DFT results

AuCu7 (Fm-3m), neutral Au-on-Cu antisite (next to 12 Cu), 32-atom cell / DFT-r2SCAN / average outward displacement of the defect's nearest neighbors: 0.063 Å / maximum host-atom displacement Δr_max: 0.063 Å